Simulation summary

hydroxylated monoclinic HfO2(001) surface (7.6 bridging OH/nm²), C atom (in C2H5Zn; bonded to 3 H and C) of the adsorbed product of the step O-H* + ZnEt2 → O-ZnEt* + C2H6, coverage 0.95 × 10¹⁴ cm⁻²
functional: HSE06 ΔSCF on r²SCAN+rVV10 geometries
remark: its lab check passed, but had no case like this; the product may have lower forms
C 1s binding energy (referenced to the vacuum level of the adsorbate-free surface, calibrated to one measured line): 289.37 eV

bare GaN(10-10) surface, C atom (in C5HF6O2; bonded to H and 2 C) of reacted hexafluoroacetylacetone (enol) (split into C5HF6O2 (on Ga and N) and H (on N)), coverage 1.01 × 10¹⁴ cm⁻²
functional: r²SCAN ΔSCF on r²SCAN+rVV10 geometries
remark: its lab check passed, but had no case like this; other products may be lower
C 1s binding energy (referenced to the vacuum level of the adsorbate-free surface, calibrated to one measured line): 289.37 eV

bare Cu2O(111) surface, C atom (in C11H19O2; bonded to H and 2 C) of reacted 2,2,6,6-tetramethyl-3,5-heptanedione (enol) (split into C11H19O2 (on Cu) and H (on O)), coverage 0.81 × 10¹⁴ cm⁻²
functional: HSE06 ΔSCF on r²SCAN+rVV10 geometries
remark: its lab check passed, but had no case like this; another termination may be more stable; the surface is metastable, as it has a lower form; includes a rearrangement of the slab; other products may be lower; less sure, as electrons probably drifted into a level that the hole pulls down
C 1s binding energy (referenced to the vacuum level of the adsorbate-free surface, calibrated to one measured line): 289.26 eV

OSiMe3- and OH-terminated amorphous SiO2 (2.1 and 2.1 per nm², respectively), C atom (in C3H6O; bonded to O and 2 C, and to C of the surface) of reacted acetone (turned into C4H9O (with CH3 from the slab, on Si)), coverage 0.69 × 10¹⁴ cm⁻²
functional: PBEsol ΔSCF on r²SCAN+rVV10 geometries
remark: its lab check passed, but had no case like this; one small patch, and a learned potential made the glass; the surface is metastable, as it has a lower form; other products may be lower
C 1s binding energy (referenced to the vacuum level of the adsorbate-free surface, calibrated to one measured line): 291.46 eV

bare C54-TiSi2(001), C atom (bonded to 3 H and C; one of 6 alike) of intact adsorbed Ti(OiPr)4, coverage 0.64 per nm²
functional: r²SCAN ΔSCF on r²SCAN+rVV10 geometries
remark: its lab check passed, but had no case like this; the thin slab distorts; the surface is metastable, as it has a lower form; the hole is probably overscreened in this small cell; a charge-transfer final state, so the main line may lie higher
C 1s binding energy (referenced to the Fermi level, calibrated to one measured line): 285.33 eV

bare wurtzite ZnO(10-10) surface, C atom (in C9H17N2Zr; bonded to 3 H and N; one of 4 alike) of the adsorbed product of the step ZrCp(NMe2)3 → Zr(C5H5)(NMe2)2* + NMe2*, coverage 0.75 × 10¹⁴ cm⁻²
functional: PBEsol ΔSCF on r²SCAN+rVV10 geometries
remark: its lab check passed, but had no case like this; the product may have lower forms
C 1s binding energy (referenced to the vacuum level of the adsorbate-free surface, calibrated to one measured line): 290.65 eV

TiO2(001) (anatase, hydroxylated, terminal OH at 4.7 nm⁻²), C atom (bonded to 3 H and C) of intact adsorbed EtCOOH, coverage 0.78 × 10¹⁴ cm⁻²
functional: HSE06 ΔSCF on r²SCAN+rVV10 geometries
remark: the real surface's full reconstruction is left out
C 1s binding energy (referenced to the vacuum level of the adsorbate-free surface, calibrated to one measured line): 290.41 eV

Si(100)-(2×1), with one Cl on each dimer atom, C atom (in C13H17HfO; bonded to 3 H and O) of reacted Hf(MeCp)2Me(OMe) (split into C13H17ClHfO (with Cl from the slab, with no bond to the surface) and CH3 (on Si)), coverage 0.42 per nm²
functional: r²SCAN ΔSCF on r²SCAN+rVV10 geometries
remark: its lab check passed, but had no case like this; other products may be lower
C 1s binding energy (referenced to the vacuum level of the adsorbate-free surface, calibrated to one measured line): 291.25 eV

clean β-Si3N4(0001) surface, C atom (bonded to O and Co, and to N of the surface; one of 2 alike) of intact adsorbed dicobalt hexacarbonyl tert-butylacetylene, coverage 0.67 × 10¹⁴ cm⁻²
functional: PBEsol ΔSCF on r²SCAN+rVV10 geometries
remark: its lab check passed, but had no case like this; the surface is metastable, as it has a lower form; partly dissociated, with a bond stretched by over 18%; at best metastable, as a reacted form is lower; a bond of the surface opens; less sure, as electrons probably drifted into a level that the hole pulls down
C 1s binding energy (referenced to the vacuum level of the adsorbate-free surface, calibrated to one measured line): 292.22 eV

clean β-Ga2O3(010) surface, C atom (bonded to 3 H and Si; C-Si 1.85 Å) of intact adsorbed SiMe2(NMe2)2, coverage 0.73 × 10¹⁴ cm⁻²
functional: HSE06 ΔSCF on r²SCAN+rVV10 geometries
remark: its lab check passed, but had no case like this; the surface is metastable, as it has a lower form; at best metastable, as a reacted form is lower
C 1s binding energy (referenced to the vacuum level of the adsorbate-free surface, calibrated to one measured line): 290.52 eV

hydroxylated α-Al2O3(0001), with 15.3 bridging OH per nm², C atom (in a molecule with no bond to the surface; bonded to 2 H and 2 C; one of 2 alike) of intact adsorbed BuPO3H2, coverage 0.73 per nm²
functional: PBEsol ΔSCF on r²SCAN+rVV10 geometries
remark: its lab check passed, but had no case like this
C 1s binding energy (referenced to the vacuum level of the adsorbate-free surface, calibrated to one measured line): 289.81 eV

adsorbate-free Ta(110), C atom (in CH3; bonded to 3 H, and to 3 Ta of the surface; one of 2 alike) of reacted InMe3 (split into CH3In (on Ta) and 2 × CH3 (on Ta)), coverage 0.81 × 10¹⁴ cm⁻²
functional: RPBE ΔSCF on r²SCAN+rVV10 geometries
remark: its lab check passed, but had no case like this; other products may be lower
C 1s binding energy (referenced to the Fermi level, calibrated to one measured line): 284.20 eV

bare W(110), C atom (in C6H14N; bonded to 3 H and C; one of 4 alike) of the adsorbed product of the step SiH3(NiPr2) → SiH3* + NiPr2*, coverage 0.88 per nm²
functional: PBEsol ΔSCF on r²SCAN+rVV10 geometries
remark: its lab check passed, but had no case like this; the product may have lower forms
C 1s binding energy (referenced to the Fermi level, calibrated to one measured line): 284.50 eV

(111) surface of platinum with 25% of its fcc hollows occupied by oxygen in a 2×2 superstructure, C atom (in C9H9O3Ru; bonded to 3 C and Ru; one of 2 alike) of the adsorbed product of the step Ru(dmbd)(CO)3 → C9H9O3Ru* + H* (Ru(dmbd)(CO)3 dissociates at a C-H bond of one of the diene's methyls; dmbd = 2,3-dimethylbutadiene), coverage 0.94 × 10¹⁴ cm⁻²
functional: RPBE ΔSCF on r²SCAN+rVV10 geometries
remark: its lab check passed, but had no case like this; the program warned about the relaxation's electronic state; the product may have lower forms
C 1s binding energy (referenced to the Fermi level, calibrated to one measured line): 284.06 eV

adsorbate-free Cu(111), C atom (in C2H5N; bonded to 3 H and N) of the adsorbed product of the step NMe2* → MeN=CH2* + H* (earlier: NMe2 is adsorbed alone), coverage 1.14 × 10¹⁴ cm⁻²
functional: RPBE ΔSCF on r²SCAN+rVV10 geometries
remark: its lab check passed, but had no case like this; the product may have lower forms
C 1s binding energy (referenced to the Fermi level, calibrated to one measured line): 285.95 eV

Mo(110)-(2×1) with 0.5 ML of O in threefold hollow sites, C atom (in C12H10Co2O6; bonded to H, C and 2 Co) of reacted dicobalt hexacarbonyl tert-butylacetylene (rearranged), coverage 0.55 × 10¹⁴ cm⁻²
functional: RPBE ΔSCF on r²SCAN+rVV10 geometries
remark: its lab check passed, but had no case like this; other products may be lower
C 1s binding energy (referenced to the Fermi level, calibrated to one measured line): 284.09 eV

bare (-111) surface of monoclinic ZrO2, C atom (in C4H9S; bonded to 2 H and 2 C; 2.7 Å above the adsorbate-free surface's top heavy atom) of reacted BuSH (split into C4H9S (on Zr) and H (on O)), coverage 0.75 × 10¹⁴ cm⁻²
functional: PBEsol ΔSCF on r²SCAN+rVV10 geometries
remark: its lab check passed, but had no case like this; other products may be lower
C 1s binding energy (referenced to the vacuum level of the adsorbate-free surface, calibrated to one measured line): 289.74 eV

clean Ge(100)-p(2×2) surface with asymmetric dimers, C atom (bonded to 2 H, O and C; one of 4 alike) of intact adsorbed Si(OEt)4, coverage 0.78 × 10¹⁴ cm⁻²
functional: r²SCAN ΔSCF on r²SCAN+rVV10 geometries
remark: its lab check passed, but had no case like this
C 1s binding energy (referenced to the vacuum level of the adsorbate-free surface, calibrated to one measured line): 291.78 eV

a-InGaZnO4 functionalized with OH at 6.9 groups/nm², C atom (in C3H10NOSn; bonded to 3 H and N; one of 2 alike) of the adsorbed product of the step O-SnMe(NMe2)2* + H2O → O-SnMe(NMe2)(OH)* + HNMe2 (earlier: SnMe(NMe2)3 binds at O-H and loses NMe2 as HNMe2), coverage 0.86 × 10¹⁴ cm⁻²
functional: r²SCAN ΔSCF on r²SCAN+rVV10 geometries
remark: its lab check passed, but had no case like this; one small patch, and a learned potential made the glass; the surface is metastable, as it has a lower form; the product may have lower forms
C 1s binding energy (referenced to the vacuum level of the adsorbate-free surface, calibrated to one measured line): 290.67 eV

bare Si0.5Ge0.5(100), with buckled dimers (p(2×2)), C atom (in C8H13Pt; bonded to H and 2 C, and to Si of the surface) of reacted Pt(MeCp)Me3 (split into C8H13Pt (on Ge and Si) and CH3 (on Si)), coverage 0.82 per nm²
functional: r²SCAN ΔSCF on r²SCAN+rVV10 geometries
remark: its lab check passed, but had no case like this; one random arrangement of the alloy; other products may be lower
C 1s binding energy (referenced to the vacuum level of the adsorbate-free surface, calibrated to one measured line): 289.44 eV

bare AlN(10-10) surface, C atom (bonded to O and Co, and to N of the surface) of intact adsorbed CoCp(CO)2, coverage 1.08 × 10¹⁴ cm⁻²
functional: HSE06 ΔSCF on r²SCAN+rVV10 geometries
remark: its lab check passed, but had no case like this; less sure, as electrons probably drifted into a level that the hole pulls down
C 1s binding energy (referenced to the vacuum level of the adsorbate-free surface, calibrated to one measured line): 292.38 eV

hydroxylated MgO(111), with 13.1 bridging OH per nm², C atom (in C5H7O2, which has no bond to the surface; bonded to 3 H and C; one of 2 alike) of reacted acetylacetone (enol) (split into C5H7O2 (with no bond to the surface) and H (on O)), coverage 1.09 per nm²
functional: r²SCAN ΔSCF on r²SCAN+rVV10 geometries
remark: other products may be lower
C 1s binding energy (referenced to the vacuum level of the adsorbate-free surface, calibrated to one measured line): 288.65 eV

adsorbate-free Al(111), C atom (in C4H10AlO; bonded to H, O and 2 C) of the adsorbed product of the step AlMe2(OiPr) → AlMe(OiPr)* + Me*, coverage 0.91 × 10¹⁴ cm⁻²
functional: r²SCAN ΔSCF on r²SCAN+rVV10 geometries
remark: its lab check passed, but had no case like this; the product may have lower forms
C 1s binding energy (referenced to the Fermi level, calibrated to one measured line): 286.88 eV